Computed values

fluorinated (-111)-oriented surface of monoclinic-phase HfO2 with fluorine at 18.3 atoms per square nanometre, one impact of a neutral 50 eV Ne atom, normal incidence, impact parameter 1.14 Å to F (1.0 Å above the top) and 1.30 Å to Hf (0.5 Å below the top), slab at 0 K | r2SCAN molecular dynamics (remark: one trajectory, not a mean) | Ne projectile depth at deepest penetration (from the topmost host atom, positive downward): 2.74 Å | distance of closest approach between the projectile and any F atom: 1.38 Å | distance of closest approach between the projectile and any Hf atom: 1.74 Å | distance of closest approach between the projectile and any O atom: 1.29 Å | max. recoil energy (target O atoms): 18.34 eV | max. recoil energy (target Hf atoms): 1.14 eV